Simulation summary

1. C4H6N2S2Ge (Pmmn): HSE06+D3 lattice constant a 7.572 Å, lattice constant b 9.835 Å, lattice constant c 5.628 Å, density 1.734 g/cm³, mean distance to the nearest neighbour 1.230 Å
2. TaMoS$_{2}$Se$_{2}$, sheet, +1% uniaxial strain along the shortest lattice vector: hybrid DFT (HSE06) calculated band gap 0.00 eV
3. C$_{34}$H$_{22}$S$_{4}$ (#12), P = 1 GPa: rVV10 calculated band gap 0.79 eV
4. Ru2MoNiAl4 (P4mm): DFT (PBEsol) bulk modulus 196 GPa
5. C$_{12}$H$_{12}$Cl$_{4}$CuN$_{2}$ (#2): HSE06+D3(BJ) net moment 0.03 μB/atom
6. Mn3CdO4 (Pmmm): DFT (PBEsol) (remark: not the ground state) volume 11.4 Å³/atom
7. Ta$_{3}$Ru (#123), (001) plane strained biaxially by -0.75%: DFT (PBEsol) volume 16.4 Å³/atom
8. D022 VAl3 (I4/mmm): PBEsol+DMFT largest lasting moment of a d shell in the paramagnet 0.153 μB, largest instantaneous moment of a d shell 1.842 μB, mass enhancement of the quasiparticles 1.250